Simulation summary

r2SCAN gives terbium cobalt silicide (Tb2Co3Si5) in Ibam a Tb 5d orbital occupancy per atom of 2.5, a mean energy of the filled terbium 5d states measured from the Fermi level of -3.09 eV, a Co 3d orbital occupancy per atom of 8.0, a mean energy of the filled cobalt 3d states measured from the Fermi level of -1.86 eV, a Si 3p orbital occupancy per atom of 2.8 and a mean energy of the filled silicon 3p states measured from the Fermi level of -3.85 eV.